Crystal & Space group & Case & Functional & Remark & Result \\
\hline
LiMnPd14S16 & Cm & - & r2SCAN & - & net spin moment 0.00 μB per atom \\
Ti2Ge3As & Amm2 & - & r2SCAN & - & calculated energy band gap 0.00 eV \\
Cu2O3 (copper(III) oxide) & Fdd2 & (111) facet, another cut & r2SCAN+U+rVV10 & may be polar & surface formation energy 1.05 J/m2 \\
(102) stannite CuZn2GaS4 surface & - & - & r2SCAN & - & surface formation energy 0.59 J/m2 \\
MgBe3TeSe3 & P63mc & - & r2SCAN+rVV10 & - & ρ_calc 4.20 g/cm³; atomisation energy per atom 3.92 eV per atom \\
MgBe10C4N2 & R-3m & neutral point defect V(N) & r2SCAN & - & vacancy-induced Δμ_tot 0.00 μB \\
Ba5In3HfTa3O18 & P1 & neutral point defect V(In), In-rich & r2SCAN & - & formation energy 0.41 eV \\
Cs2AgNbTe4 & Fddd & - & r2SCAN+rVV10 & - & enthalpy of formation -0.82 eV per atom \\